DFT results

r2SCAN, initial state alone predicts that rhombohedral (H3O)NO3 (R3) (element: N) has a mean N 1s core-electron binding energy (CEBE) neglecting final-state effects of 401.38 eV and a range of initial-state N 1s binding energies across sites of 0.00 eV.